Simulation summary

Compound & Space group & System & Functional & Remark & Result \\
\hline
hexagonal BN & - & C$_{\mathrm{B}}$–C$_{\mathrm{B}}$ center, at the measured lattice, charge +1, C2v symmetry, atom: the other of the defect's two C, with 3 N as neighbours & r2SCAN meta-GGA & - & largest eigenvalue of the on-site force-constant matrix (all other atoms held fixed) 60.5 eV/Å²; on-site force constant along the intermediate principal axis (all other atoms fixed) 59.6 eV/Å²; self-force constant along the softest principal axis with the rest of the lattice frozen 8.46 eV/Å² \\
elementary step CH$_{3}$CH$_{2}$I* → C$_{2}$H$_{5}$* + I* on CO-covered Ir(111) with 7.8 preadsorbed CO per nm² & - & slab area 1.03 × 10⁻¹⁴ cm² per cell & RPBE//rev-vdW-DF2 & the layer rearranges into a higher form than its reference, and a lower one may exist; the barrier may be too high, as the path starts above the reactants' lowest state; further bonds break past the saddle & reverse E$_{a}$ relative to isolated adsorbed products 1.41 eV \\
HfO$_{2}$ & Pca2$_{1}$ & H$_{\mathrm{i}}$–Ti$_{\mathrm{Hf}}$ center, charge +2, spin 1/2, about C1 symmetry, nucleus: O with 1 Ti at 2.07 Å, 2 Hf at 2.16 to 2.31 Å and 1 O at 2.23 Å, with the most spin & DD-PBE0 on HSE06 geometries & the electron may be partly the host's own & isotropic ¹⁷O hyperfine constant A$_{iso}$ -57.3 MHz; uniaxial hyperfine constant b of the oxygen-17 nucleus (A∥ = a + 2b) -82.5 MHz; ¹⁷O nuclear quadrupole coupling e²Qq/h -7.25 MHz; integrated spin magnetization in the atom's Voronoi volume 0.520 electrons \\
bare Ta(110) substrate & - & ordered monolayer of the phosphonic acid C8H19O3P (R-PO(OH)2 → RPO3* + H2, R = octyl), 4.35 molecules/nm², 1 per cell & BEEF-vdW on rev-vdW-DF2 geometries & not checked against measurements & per-molecule reaction energy ΔE$_{r}$ (from the uncoated surface and gaseous reactant, ΔE$_{r}$ < 0 favorable) -4.09 eV; substrate work function before coating 5.01 eV \\
low-density non-crystalline InGaZnO$_{4}$ (mass density 5.53 g/cm³) & - & O atom (neighbours Ga at 1.87 Å (which has 4 O), Ga at 1.91 Å (4 O), Ga at 2.01 Å (4 O); 2.73 Å from the defect) at an O vacancy with one H 2.6 Å away (charge 0; as H on metal; the missing O was bonded to 1 Ga and 3 Zn; the metals nearest to the vacant site are Ga at 2.0 Å, Zn at 2.3 Å, Zn at 2.6 Å, Zn at 2.8 Å and Zn at 3.3 Å) & LAK on r2SCAN geometries & a learned potential made the glass; the structure isn't a minimum in HSE06; it may ionize in a larger cell; this form is never the stable one in HSE06 & site-projected s spin magnetisation (PAW sphere) 0.009 electrons; spin-up minus spin-down p occupancy of the atom's PAW sphere 0.035 electrons \\
B-substituted InGaZnO$_{4}$ (R3m, 11.1% of the Zn sublattice, 1.4×10²¹ cm⁻³) & - & non-SOC calculation, crystal with distinct Ga and Zn layers, ordered array of charge-neutral dopants, local symmetry C$_{s}$, undoped lattice constants from r2SCAN & r2SCAN meta-GGA & not checked against measurements; another form is close in energy, and other methods may prefer it & number of free electrons per dopant atom 1 \\
single antimony adatom at the B-type step edge, with its triangular microfacet, on titanium (0001) & - & - & transition-state theory on r2SCAN+rVV10 with PBEsol's prefactor & this method missed its lab check on barriers; the prefactor is assumed, and may be tenfold off & exchange-mediated step-descent rate per path, 25 °C 2.5e+09 s⁻¹; exchange-mediated step-descent rate per path, 100 °C 9.6e+09 s⁻¹; exchange-mediated step-descent rate per path, 250 °C 4.4e+10 s⁻¹ \\
atomic H on CH$_{3}$-precovered Mo(321) (7.2 CH$_{3}$/nm²) & - & slab area 1.11 × 10⁻¹⁴ cm² per cell & optB88-vdW//rev-vdW-DF2 & the same calculation in rev-vdW-DF2 missed its lab check on clean surfaces; the search may have missed a lower arrangement of the layer & formation energy relative to H$_{2}$(g) -0.70 eV; E$_{ads}$ − E$_{ads}$(clean surface), positive if weaker 0.05 eV \\
adsorbate-free β-Ga$_{2}$O$_{3}$(010) & - & O atom (bonded to C, and to Ga of the surface; accepting an H bond from O) of intact adsorbed hexafluoroacetylacetone (enol), surface coverage 0.73 nm⁻² & r2SCAN ΔSCF on r2SCAN+rVV10 geometries & its lab check passed, but had no case like this; the surface is metastable, as it has a lower form; at best metastable, as a reacted form is lower; a bond of the surface opens & E$_{B}$(O 1s) (adsorbate-free surface E$_{vac}$ = 0, calibrated to one experimental line) 538.35 eV; O 1s core-level shift with respect to the substrate line 2.01 eV; ΔBE_initial(O 1s) vs. substrate peak 1.40 eV; relaxation contribution to the O 1s chemical shift with respect to the substrate peak 0.61 eV \\
bare AlN(10-10) & - & surface N atom (bonded to 3 Al, and to Si of the adsorbate; 0.1 Å above the adsorbate-free surface's top heavy atom) beside intact adsorbed SiH2I2, coverage 1.08 per nm² & r2SCAN on r2SCAN+rVV10 geometries & at best metastable, as a reacted form is lower & Bader charge on N in the ground state -2.36 e; Bader charge of N with the core hole (hole charge included) -1.77 e \\
4H-SiC & P63mc & Si on C's site next to Ti on Si's site, 4H polytype, charge -1, spin 1/2, on the quasi-cubic site of C and the quasi-cubic site of Si, about Cs symmetry, nucleus: C with 4 Si at 1.92 to 1.97 Å and 1 Ti at 2.36 Å, 2.36 Å from the atom with the most spin & HSE06 hybrid DFT & - & isotropic ¹³C hyperfine coupling constant -4.94 MHz; dipolar ¹³C hyperfine coupling constant T (A∥ = a$_{iso}$ + 2T) 2.96 MHz; integrated spin magnetization in the atom's Voronoi volume 0.039 electrons; site-projected net spin of p character (PAW sphere) 0.009 electrons \\
gallium on the aluminum site near the interface of a-Al$_{2}$O$_{3}$ on a-InGa$_{3}$Zn$_{2}$O$_{8}$ & - & 0.3 Å into the amorphous Al2O3 from interface 2, at a site bonded to 4 O, Fermi level at the VBM of amorphous InGa3Zn2O8, against α-Ga and fcc Al & HSE06 hybrid DFT & one site in one model; a hybrid's energy for a metal is a doubtful reference; not checked against measurements & E^f (q = +2) 0.66 eV; E^f (q = +1) 2.03 eV; E^f (q = 0) 2.86 eV \\
bare hexagonal La2O3(0001) & - & ordered monolayer of the amine C8H19N (R-NH2 → RNH2*, R = octyl), 2.99 molecules per nm², 2 per cell & r2SCAN+rVV10 on rev-vdW-DF2 geometries & this kind of calculation missed its lab check; such changes were mostly too negative & coating-induced vacuum level shift without band bending -1.12 eV \\
Co & P6$_{3}$/mmc & Ir at an Co lattice site, (0001)⟨11-20⟩ edge dislocation,, 1/3⟨11-20⟩(0001) slip system, line direction ξ = ⟨1-100⟩, 1 defect per 8.7 Å of line length & r2SCAN on RPBE geometries & this method missed its lab check in other metals; this method wrongly puts fcc cobalt below hcp & defect–dislocation binding energy, positive for attraction 0.15 eV \\
the reaction SiH3N(CH3)2* → N(CH3)2* + SiH3* on Si-terminated C54-TiSi2(111) precovered with 4.4 CH3CH(CH3)O per nm² & - & 1.36 nm² cell & harmonic transition-state theory on optB88-vdW//rev-vdW-DF2 & the same calculation in rev-vdW-DF2 missed its lab check on clean surfaces' barriers; the layer has a lower arrangement that the search missed; the surface itself rearranges; counts from the reactant's rearranged layer; the top may be too high, as its layer is in a higher form than the reactant's; the search may have missed a lower arrangement of the layer; may be too fast, as any rise to the separated fragments isn't counted & log10 of the reactive sticking probability at 300 °C, assuming no blocking by the layer -29.7 \\
aqueous-phase oxidation of SiH$_{2}$(GeH$_{3}$)-GeH$_{3}$ (a model cluster for SiGe) with H$_{2}$O$_{2}$ at the Si-Ge bond & - & 1 further explicit water, etchant at 1 mol/L, an alternative to the lowest path found, multistep oxidation & ωB97M-V/C-PCM//B3LYP-D4 & this method missed its lab check; ωB97M-V's barriers for Ge and SiGe are far above those from measured etch rates & effective activation Gibbs energy at 25 °C (maximum rise above the lowest preceding minimum, reactants included) 154.1 kJ mol⁻¹ \\